Simulation summary

CrSnVO₆ (space group P4₂nm) (at 300 kelvin) was studied in r2SCAN+U, where its lattice contribution to the thermal conductivity parallel to a equals 8.1 W/(m·K), its κ_ph ∥ b equals 8.1 W/(m·K) and its phonon thermal conductivity parallel to c equals 8.3 W/(m·K). corundum-type thulium sesquisulfide (at 300 kelvin) was studied in r2SCAN, where its lattice thermal conductivity equals 6.2 W/(m·K), its isotopically pure lattice thermal conductivity equals 6.2 W/(m·K), its phonon thermal conductivity κ_ph in grains of size 100 nm equals 3.1 W/(m·K), its thermal diffusivity due to phonons equals 3.9 mm²/s, its C_V/V equals 1.59 MJ/(m³ K) and its mode-heat-capacity-weighted average anharmonic linewidth as a percentage of frequency equals 1.8. Within r2SCAN+U, ZnMnAsO₆ (space group P3̄1c) (at 300 kelvin) (remark: metallic, and in good metals electrons carry most of the heat; the lattice part leaves out scattering by electrons, so may be too high) is found to have a lattice thermal conductivity of 5.5 W/(m·K), an isotopically pure lattice thermal conductivity of 5.5 W/(m·K), a phonon thermal conductivity κ_ph in grains of size 100 nm of 4.2 W/(m·K), a thermal diffusivity due to phonons of 1.8 mm²/s, a C_V/V of 3.07 MJ/(m³ K) and a mode-heat-capacity-weighted average anharmonic linewidth as a percentage of frequency of 2.2. FeAuO₄ (space group I4₁md) (at 300 kelvin) was studied in r2SCAN+U, where its lattice contribution to the thermal conductivity parallel to a equals 15 W/(m·K), its κ_ph ∥ b equals 15 W/(m·K) and its phonon thermal conductivity parallel to c equals 17 W/(m·K).